First-principles data

the gas-phase dissociative electron attachment e⁻ + CHFBrI → CHFI⁻ + Br; r2SCAN-D4//ωB97X-D3(BJ) (remark: not checked against measurements); thermochemical onset at 0 K 1.23 eV